Computed values

Calculations on Zr-site-substituted BaZrO3 in the perovskite structure (4 Sn per 8 f.u.) (one SQS supercell relaxed to zero stress, P42/mmc symmetry) with r2SCAN+rVV10 (remark: not checked against measurements) yield a proportion of the valence band edge derived from oxygen states of 0.99, a Sn contribution to the conduction band minimum of 0.44, an O contribution to the conduction band minimum of 0.41 and a Zr contribution to the conduction band minimum of 0.14.
With r2SCAN+rVV10, we obtain for a (100) superlattice of anatase TiO2 and SiO2 (2 and 2 cation planes in turn, stress-free, space group P2/m) (remark: not checked against measurements) a proportion of the valence band edge derived from oxygen states of 0.98, a Ti contribution to the conduction band minimum of 0.91 and an O contribution to the conduction band minimum of 0.08.
With r2SCAN+rVV10, we obtain for perovskite SrZrO3 with 2 Gd for Sr and 1 Sr vacancy in 8 formula units (lowest arrangement found, stress-free, space group Pm) (remark: not checked against measurements; 4f levels left out) a proportion of the valence band edge derived from oxygen states of 0.95, a Zr contribution to the conduction band minimum of 0.81, an O contribution to the conduction band minimum of 0.09 and a Sr contribution to the conduction band minimum of 0.08.
Calculations on perovskite CaTiO3 with 4 Ca replaced by Nd and 4 Ti by Al in a supercell of 8 formula units (P1, one SQS, σ_ij = 0) with r2SCAN+rVV10 (remark: not checked against measurements; 4f levels left out) yield a proportion of the valence band edge derived from oxygen states of 0.95, a Ti contribution to the conduction band minimum of 0.88 and an O contribution to the conduction band minimum of 0.10.
Calculations on LaLuO3 perovskite ((111)-oriented film under -2% biaxial strain, space group P21/c) with r2SCAN+rVV10 (remark: not checked against measurements; 4f levels left out) yield a proportion of the valence band edge derived from oxygen states of 0.90, a proportion of the valence band edge derived from lutetium states of 0.07, a La contribution to the conduction band minimum of 0.67 and a Lu contribution to the conduction band minimum of 0.30.
Calculations on a rutile cell of 12 TiO2 formula units in which 2 Zn and 4 Sb occupy Ti sites (lowest arrangement found, stress-free, space group Cmmm) with r2SCAN+rVV10 (remark: not checked against measurements) yield a proportion of the valence band edge derived from oxygen states of 0.99, a Ti contribution to the conduction band minimum of 0.66, an O contribution to the conduction band minimum of 0.16 and a Sb contribution to the conduction band minimum of 0.16.
With r2SCAN+rVV10, we obtain for a rutile cell of 16 TiO2 formula units in which 1 In and 1 Ta occupy Ti sites (lowest-energy configuration found, relaxed to zero stress, space group Cm) (remark: not checked against measurements; the rutile cell can't hold a distortion that may lower it) a proportion of the valence band edge derived from oxygen states of 0.98, a Ti contribution to the conduction band minimum of 0.89, a Ta contribution to the conduction band minimum of 0.06 and an O contribution to the conduction band minimum of 0.05.
Calculations on RbNbO3 perovskite (stress-free, space group Amm2) with r2SCAN+rVV10 (remark: not checked against measurements; the perovskite cell is probably only metastable; one mode may be slightly unstable) yield a proportion of the valence band edge derived from oxygen states of 0.99, a Nb contribution to the conduction band minimum of 0.84 and an O contribution to the conduction band minimum of 0.14.
Calculations on the Ruddlesden–Popper (RP) compound Sr5Ti4O13 ((001) film clamped to the lattice of LaNiO3, space group Ccce) with r2SCAN+rVV10 (remark: not checked against measurements) yield a proportion of the valence band edge derived from oxygen states of 0.96 and a Ti contribution to the conduction band minimum of 0.95.
With r2SCAN+rVV10, we obtain for Zr-site-substituted BaZrO3 in the perovskite structure (6 Hf per 8 f.u.) (one SQS supercell relaxed to zero stress, P4/mmm symmetry) (remark: not checked against measurements) a proportion of the valence band edge derived from oxygen states of 0.99, a Hf contribution to the conduction band minimum of 0.50, a Zr contribution to the conduction band minimum of 0.39 and a Ba contribution to the conduction band minimum of 0.07.
Calculations on a rutile (101) TiO2/GeO2 SL (alternating 2 and 2 cation layers, stress-free, space group P21/c) with r2SCAN+rVV10 (remark: not checked against measurements) yield a proportion of the valence band edge derived from oxygen states of 1, a Ti contribution to the conduction band minimum of 0.86 and an O contribution to the conduction band minimum of 0.10.
Calculations on perovskite BaTiO3 with 4 Ca for Ba and 4 Zr for Ti in 8 formula units (one quasi-random cell, stress-free, space group P1) with r2SCAN+rVV10 (remark: not checked against measurements) yield a proportion of the valence band edge derived from oxygen states of 0.97, a Ti contribution to the conduction band minimum of 0.82, a Zr contribution to the conduction band minimum of 0.09 and an O contribution to the conduction band minimum of 0.07.
With r2SCAN+rVV10, we obtain for perovskite SrTiO3 with 1 Sr replaced by Na and 1 Ti by Nb in a supercell of 8 formula units (one SQS realization, zero-stress geometry, s.g. Cm) (remark: not checked against measurements) a proportion of the valence band edge derived from oxygen states of 0.98, a Ti contribution to the conduction band minimum of 0.74, a Nb contribution to the conduction band minimum of 0.18 and an O contribution to the conduction band minimum of 0.06.
With r2SCAN+rVV10, we obtain for a perovskite (BaTiO3)_8 cell with Zn occupying 1 and Ta occupying 2 of the Ti positions (lowest-energy configuration found, relaxed to zero stress, space group Cm) (remark: not checked against measurements) a proportion of the valence band edge derived from oxygen states of 0.76, a proportion of the valence band edge derived from zinc states of 0.18, a proportion of the valence band edge derived from titanium states of 0.05, a Ti contribution to the conduction band minimum of 0.76, a Ta contribution to the conduction band minimum of 0.14 and an O contribution to the conduction band minimum of 0.09.
Calculations on a (111) superlattice of perovskite CaTiO3 and CaZrO3 (2 and 2 cation planes in turn, stress-free, space group Pc) with r2SCAN+rVV10 (remark: not checked against measurements) yield a proportion of the valence band edge derived from oxygen states of 0.94, a Ti contribution to the conduction band minimum of 0.82, a Zr contribution to the conduction band minimum of 0.09 and an O contribution to the conduction band minimum of 0.06.
Calculations on perovskite BaTiO3 with 1 Ba replaced by La and 1 O by N in a supercell of 8 formula units (lowest-energy configuration found, relaxed to zero stress, space group Cm) with r2SCAN+rVV10 (remark: not checked against measurements) yield a proportion of the valence band edge derived from oxygen states of 0.47, a proportion of the valence band edge derived from nitrogen states of 0.39, a proportion of the valence band edge derived from titanium states of 0.10, a Ti contribution to the conduction band minimum of 0.92 and an O contribution to the conduction band minimum of 0.06.